Simulation summary

N-covered Ru(101̄0) surface, θ_N = 10.1 atoms/nm² | RPBE on rescaled rev-vdW-DF2 geometries (remark: the same calculation in rev-vdW-DF2 missed its lab check on pure metals; metastable, as a structure with two adatoms bonded lies lower) | average adsorption energy per N atom relative to NH₃(g) − 3/2 H₂(g), negative if exothermic: 0.83 eV
layer of atomic N on the ferromagnetic Co(0001) surface, θ_N = 10.5 atoms/nm² | r2SCAN+rVV10 on rescaled rev-vdW-DF2 geometries (remark: the same calculation in rev-vdW-DF2 missed its lab check on pure metals) | average adsorption energy per N atom relative to NH₃(g) − 3/2 H₂(g), negative if exothermic: 1.18 eV